Computed values

| Crystal | System | Theory | Remark | Distance from S to the nearest host atom [Å] | Coordination number of S |
|---|---|---|---|---|---|
| an extra S atom in amorphous Ti37Al27C36 | mean over cells, at the highest saddle of the easiest endless path | r2SCAN meta-GGA | a learned potential made the glass | 2.29 | 5.7 |
| excess sulfur atom in a-Ti35Si22N43 | mean over cells, migration-limiting transition state of the easiest endless route | r2SCAN meta-GGA | a learned potential made the glass | 2.17 | 5.7 |